Calculated properties

Task: estimate the r²SCAN result for Ti3Ta deposited on a-HfO2 (remark: a learned potential made the glass).
Answer: workfunction of the detached gate metal 3.635 eV and work of adhesion Wad for rigid separation 3.804 J m-2

Q: What does r²SCAN give for crystalline Mo3NbC4 deposited on a-Al2O3, with 4.5 interfacial O atoms per nm² (remark: a learned potential made the glass)?
A: The workfunction of the detached gate metal is 5.157 eV.